Calculated properties

compound; symmetry; functional; result
monoclinic MnSnO₃; C2/c; r2SCAN+U; "minimum Sn–O interatomic distance 1.99 angstrom; minimum Mn–O interatomic distance 2.06 angstrom"
hexagonal SrAuSb; P6̄m2; r2SCAN+rVV10; "real part of the relative permittivity at 633 nm 19; optical dielectric constant (imaginary part, 633 nm) 15"
orthorhombic SrFeTa₂N₄; Cmcm; r2SCAN; "partial DOS of Sr 4d states at E_F per eV and Sr atom 0.025; partial DOS of Fe 3d states at E_F per eV and Fe atom 0.32; partial DOS of Ta 5d states at E_F per eV and Ta atom 0.20; partial DOS of N 2p states at E_F per eV and N atom 0.054"
Sr2Ag4Ga3Al; P-4m2; r2SCAN; "optical reflectivity R at 450 nm 65 %; optical reflectivity R at 550 nm 73 %; optical reflectivity R at 633 nm 75 %; optical reflectivity R at 650 nm 75 %"